HSE gives a neutral hafnium interstitial in Mo2Hf2C3 (P-1) (35-atom simulation cell, with respect to the elemental phases) (remark: doubtful: it includes the strain energy of another functional's geometry) a formation energy of 6.9 eV. GGA-PBEsol predicts that the neutral rhodium vacancy in RhY2Mg (P4/mmm) (32-atom simulation cell, with respect to the elemental phases) has a formation energy of 1.8 eV. LDA gives a neutral oxygen interstitial defect in Ga5N4As (R3m) (30-atom simulation cell, with respect to the elemental phases) (remark: doubtful: it includes the strain energy of another functional's geometry) a formation energy of -2.0 eV. r²SCAN gives the neutral rhodium vacancy in Cu2PtRh (P4/mmm) (32-atom simulation cell, with respect to the elemental phases) a formation energy of 0.7 eV. GGA-PBEsol gives the neutral tellurium vacancy (site 4 of 6) in ZnCd2Te3 (Pm) (24-atom simulation cell, with respect to the elemental phases) a formation energy of 2.6 eV. r2SCAN+SOC predicts that the neutral sulfur vacancy (site 1 of 3) in HgCd4S3Te2 (Cm) (30-atom simulation cell, with respect to the elemental phases) (remark: doubtful: it includes the strain energy of another functional's geometry) has a formation energy of 3.0 eV. GGA-PBEsol predicts that the neutral aluminum vacancy (site 2 of 2) in Al3InNb12 (Pmmm) (32-atom simulation cell, with respect to the elemental phases) has a formation energy of 4.0 eV. PET-OMat-S (machine-learned potential) predicts that a neutral Ir vacancy (8-fold site) in Y5Ir4In (P4/mmm) (40-atom cell, from the pure elements) has a formation energy of 1.4 eV.